Ba3Al(BO3)3 (R-3, no. 148), point defect Si_B, in the growth that favours it most; r²SCAN with HSE06 band edges; energy of defect formation with the Fermi level at the gap centre 0.56 eV
ScTiSbO6 (P-31c, no. 163); r²SCAN with HSE06 band edges (remark: With the donors and the acceptors in one growth, its two limits cross, so at every Fermi level some native defect's formation energy is below zero, and by these energies the crystal would disorder or decompose in that growth); p-type pinning energy E_pin(p) − E_VBM 2.40 eV; n-type doping limit (E_CBM − EF) 1.60 eV
Ti3CrIr2 (P4/mmm, no. 123); DFT (r2SCAN); mean spins by Hirshfeld partitioning (Cr) 1.02 μB
AcMnPtO6 (P312, no. 149); hybrid DFT (HSE06); calculated band gap 0.54 eV
Ca2AuZn3 (Fmmm, no. 69); DFT (r2SCAN); electric field gradient Vzz at Au 26.4 ×10²¹ V/m²; gold electric field gradient (EFG) asymmetry parameter 0.01; Au quadrupolar coupling constant CQ (absolute value) 349 MHz; highest ν_NQR(Au) 174 MHz
La3IrAl3Ge2 (P-62m), 193Ir Mössbauer spectrum; DFT (r2SCAN); nuclear quadrupole splitting of Ir 0.13 mm/s; electric field gradient Vzz at Ir 0.83 ×10²¹ V/m²; iridium electric field gradient (EFG) asymmetry parameter 0.00
Mg2Ti3O8 (P6_3mc, no. 186), point defect H_i; DD-RSH-CAM (remark: further charges may be stable); trap depth Ec − Et (+/0) 0.93 eV
PdSO3 (palladium sulfite) (P2_1/m, no. 11), at 300 K; r²SCAN+rVV10; κ_lat 9.3 W/m-K; isotopically pure lattice thermal conductivity 9.4 W/m-K; lattice thermal conductivity of a polycrystal with 100 nm grains 6.7 W/m-K; lattice thermal diffusivity 4.6 mm²/s; heat-capacity-weighted phonon–phonon linewidth in per cent of frequency 1.6
Sb25Se44S31 glass; r²SCAN+rVV10; average coordination number 2.305; formation energy per atom -0.083 eV/atom
Cu2HgSiTe3S (Cm, no. 8), point defect H_i; hybrid DFT (HSE06); trap level Et − Ev (+/−) 0.52 eV; trap depth Ec − Et (+/−) 0.26 eV
Ba8In2Bi (C2/m, no. 12); DFT (r2SCAN); electric field gradient Vzz at In -8.33 ×10²¹ V/m²; indium electric field gradient (EFG) asymmetry parameter 0.60; In quadrupolar coupling constant CQ (absolute value) 155 MHz; highest ν_NQR(In) 25.1 MHz; electric field gradient Vzz at Bi 13.2 ×10²¹ V/m²; bismuth electric field gradient (EFG) asymmetry parameter 0.14
SrIrGaSn (R3m, no. 160); DFT (r2SCAN); electric field gradient Vzz at Ir 18.3 ×10²¹ V/m²; iridium electric field gradient (EFG) asymmetry parameter 0.00
Na3SbO3 (I-43m, no. 217), at 300 K; DFT (r2SCAN); 50% quantile of the κL-weighted phonon frequency distribution for a 100 nm grain size 48 cm^-1; 90% quantile of the κL-weighted phonon frequency distribution for a 100 nm grain size 134 cm^-1
Mg2InSbN4 (Pmn21), W on Sb's site, in equilibrium with the phases into which the crystal would decompose; r²SCAN with HSE06 band edges (remark: further charges may be stable); E_f(q = +1, EF = E_VBM) -1.18 eV; E_f(q = 0, EF = E_VBM) 1.03 eV
Ca2Fe2Ni15 (R-3m, no. 166); r²SCAN with spin–orbit coupling; magnetocrystalline anisotropy energy per unit volume 0.19 MJ/m³; magnetocrystalline anisotropy energy 0.016 meV per magnetic atom; μ₀H_K 0.64 T; hardness parameter κ 0.66; BH_max limit 108 kJ/m³
TiNi5Al4 (P4/mmm); DFT (r2SCAN); TN 112 K
Cs4NaMn3Br12 (Im-3m, no. 229); DFT (r2SCAN); Curie temperature (Tc) 126 K; TMF 225 K; Curie-Weiss temperature θCW 225 K; bandwidth of spin-wave excitations 54 meV
Li2Ga2GeS6 (Fdd2, no. 43); DFT (r2SCAN); Li a-axis RMS displacement at 298 K 0.202 Å; r.m.s. amplitude of vibration of lithium parallel to the b axis at 298 K 0.226 Å; square root of the c-axis mean-square displacement (MSD) of Li at 298 K 0.195 Å; Ga a-axis RMS displacement at 298 K 0.100 Å; r.m.s. amplitude of vibration of gallium parallel to the b axis at 298 K 0.113 Å; square root of the c-axis mean-square displacement (MSD) of Ga at 298 K 0.118 Å
Al2CS (P-4m2, no. 115); DFT (r2SCAN); refractive index n⊥ for polarisation normal to c 2.492; nc 2.542
Ti4Ir2In5 (P2/m); DFT (r2SCAN); electric field gradient Vzz at Ir 22.0 ×10²¹ V/m²; iridium electric field gradient (EFG) asymmetry parameter 0.78; Ir quadrupolar coupling constant CQ (absolute value) 434 MHz; highest ν_NQR(Ir) 238 MHz
HgCdNiF6 (P-31c, no. 163); r²SCAN+U; electric field gradient Vzz at Ni 0.078 ×10²¹ V/m²; Ni quadrupolar coupling constant CQ (absolute value) 0.306 MHz; highest ν_NQR(Ni) 0.153 MHz
Sb(0001) bonded to TiSi2(111) (C49 type); r²SCAN+rVV10; min(W_sep, 2γ_metal) 0.67 J/m²
V2Te3 (P-1); DFT (r2SCAN); universal anisotropy index A^U 0.28
rhombohedral perovskite LAO, F_O–Va_Al center; hybrid DFT (HSE06) (remark: the host may rearrange around F_O–v_Al(+2); the host may rearrange around F_O–v_Al(+1); a level of F_O–v_Al may be missing); trap level Et − Ev (2+/+) 0.55 eV; trap depth Ec − Et (2+/+) 4.92 eV
Li2TaNbO6 (R3, no. 146), point defect Ti_Nb, in the growth that favours it most; r²SCAN with HSE06 band edges; E_f(q = +3, EF = E_VBM) -1.73 eV; E_f(q = +2, EF = E_VBM) -0.67 eV; E_f(q = -1, EF = E_VBM) 3.01 eV
ZrIr2Si2 (I4/mmm, no. 139), 193Ir Mössbauer spectrum; DFT (r2SCAN); nuclear quadrupole splitting of Ir 0.90 mm/s; electric field gradient Vzz at Ir 5.80 ×10²¹ V/m²; iridium electric field gradient (EFG) asymmetry parameter 0.00
BaSb2B2O7 (R32), at 300 K; DFT (r2SCAN); phonon thermal conductivity along the a axis 2.0 W/m-K; κph ∥ b 2.0 W/m-K; κL along c 1.1 W/m-K
SrCa3 (C2/m, no. 12); DFT (r2SCAN); product of resistivity and electron mean free path along the least favourable axis 129 ×10⁻¹⁶ Ω m²
C6H8CoO4 (C2/c, no. 15); r²SCAN+rVV10; mean Co Bader volume 9.0 Å^3; mean H Bader volume 7.1 Å^3; mean C Bader volume 7.2 Å^3; mean O Bader volume 14.0 Å^3
Ti2NiGe2 (C2/m, no. 12); DFT (r2SCAN); C46 2.0 GPa
Ca5Si2N6 (C2/m, no. 12), hole-type charge carriers; r²SCAN with spin–orbit coupling; peak relaxation-time-normalized power factor at 900 K 22 ×10¹⁰ W/(m K² s)
CuCrRhSe4 (Imma, no. 74); r²SCAN with spin–orbit coupling; orbital contribution to the Cr magnetic moment with spins oriented along the c axis -0.002 μB; orbital moment per Cu atom (M ∥ a) 0.006 μB; orbital moment per Cr atom (M ∥ a) -0.008 μB; orbital moment per Rh atom (M ∥ a) 0.010 μB